We ran ωB97X-D3(BJ) on gaseous WO2(NMe2)2⁻ (doublet, anion of: bis(dimethylamido)dioxotungsten) and found that its Hirshfeld charge q(W) is 0.59 e, its Hirshfeld atomic charge of each O is -0.50 e, its q_Hirshfeld per NMe2 ligand is -0.30 e, its Hirshfeld ρs(W) is 0.76, its unpaired spin population on each oxygen from Hirshfeld analysis is 0.03 and its Hirshfeld spin on each dimethylamide ligand is 0.09.